Calculated properties

DFT (LDA) predicts that Al$_3$NP$_2$ in P3m1 has a cell volume per atom of 16.5 Å³/atom. MACE-MPA-0 (machine-learned potential) gives TiVCN in P3m1 a cell volume per atom of 9.2 Å³/atom.